First-principles data

orthorhombic Ti<sub>6</sub>Co<sub>2</sub>NiPd<sub>3</sub> (Cmmm) by PBEsol -> formation energy -0.5 eV atom⁻¹
MgAuBiTe3 (P21/m) by SevenNet-0 (machine-learned potential) -> formation energy -0.4 eV atom⁻¹
tetragonal Rb<sub>2</sub>MgCl<sub>2</sub>Br<sub>2</sub> (I4/mmm) by r²SCAN+rVV10 (remark: doubtful: it includes the strain energy of another functional's geometry) -> formation energy -2.2 eV atom⁻¹
rhombohedral Mg<sub>4</sub>Au<sub>3</sub>In (R-3m) by revTPSS (remark: doubtful: it includes the strain energy of another functional's geometry) -> formation energy -0.4 eV atom⁻¹
tetragonal CoPtNi<sub>2</sub>Al<sub>4</sub> (P4mm) by r2SCAN -> formation energy -0.7 eV atom⁻¹
pyrite-type palladium pernitride by MACE-MPA-0 (machine-learned potential) -> formation energy 0.5 eV atom⁻¹
orthorhombic CsYbI<sub>3</sub> (Pnma) by r2SCAN -> formation energy -1.9 eV atom⁻¹
La2BiSbO4Te2 (Amm2) by r2SCAN -> formation energy -2.1 eV atom⁻¹
orthorhombic TaPt (Pmma) by r2SCAN -> formation energy -0.7 eV atom⁻¹
tetragonal HfZrTa<sub>2</sub>Si<sub>2</sub> (I4mm) by HSE06 (remark: doubtful: it includes the strain energy of another functional's geometry) -> formation energy -0.8 eV atom⁻¹
orthorhombic Cd<sub>4</sub>ZnS<sub>4</sub>Te (Imm2) by r2SCAN -> formation energy -0.8 eV atom⁻¹
trigonal PtPdTe<sub>3</sub>S (P3m1), two-dimensional crystal, 1 layer by rVV10 -> formation energy -0.2 eV atom⁻¹
Ca2Pb3As3O12Cl (P63/m) by MACE-MPA-0 (machine-learned potential) -> formation energy -1.9 eV atom⁻¹
Sc6CuTeSe (P-6) by LAK (remark: doubtful: it includes the strain energy of another functional's geometry) -> formation energy -0.6 eV atom⁻¹
Sc3Ir2NiSn3 (P-62m) by WC (remark: doubtful: it includes the strain energy of another functional's geometry) -> formation energy -0.8 eV atom⁻¹
cubic Ta<sub>3</sub>Nb<sub>4</sub>Mo (Im-3m) by r2SCAN -> formation energy 0.0 eV atom⁻¹